At the HSE06 ΔSCF on r2SCAN geometries level, a defect pair of Ca at the Hf position and S at the O position (Ca_Hf–S_O) in baddeleyite-type HfO2 (charge +2, on the O site with 3 Hf at 2.04 to 2.14 Å, atom: Ca with 6 O at 2.13 to 2.34 Å and 1 S at 2.82 Å, part of the defect) (remark: such values missed their lab check, which had only other elements) shows a Ca 2p core-level binding energy shift relative to substitutional Ca on the Hf site in charge state -2 of 1.88 eV.
At the HSE06 ΔSCF on r2SCAN geometries level, a defect pair of Ca at the Ga position and Sn at the Ga position (Ca_Ga–Sn_Ga) in β-Ga2O3 (space group C2/m, monoclinic) (charge 0, on the Ga site with 6 O at 1.94 to 2.07 Å, atom: Ca with 6 O at 2.14 to 2.35 Å, part of the defect) (remark: such values missed their lab check, which had only other elements) shows a Ca 2p core-level binding energy shift relative to substitutional Ca on the Ga site in charge state -1 of 0.45 eV.
At the r2SCAN ΔSCF level, a defect pair of Ca at the Y position and Si at the Y position (Ca_Y–Si_Y) in cubic Y2O3 (charge 0, on the Y site with 6 O at 2.25 to 2.33 Å, atom: Ca with 6 O at 2.26 to 2.78 Å, part of the defect) (remark: such values missed their lab check, which had only other elements) shows a Ca 2p core-level binding energy shift relative to substitutional Ca on the Y site in charge state -1 of 0.53 eV, an initial-state component of the Ca 2p XPS chemical shift, referenced to calcium substituting for yttrium in the -1 charge state of 0.58 eV and a core-hole screening contribution to the Ca 2p binding-energy shift with respect to substitutional Ca_Y with charge -1 of -0.05 eV.